Calculated properties

* tetragonal YLa4Mg3 (P4/mmm), Ba atom occupying a La lattice site (Ba_La) (13-fold site), 1 of 16 replaced: r²SCAN+D3(BJ)-ATM+SOC density of states within about 0.4 eV of the Fermi level 1.149 states/eV per atom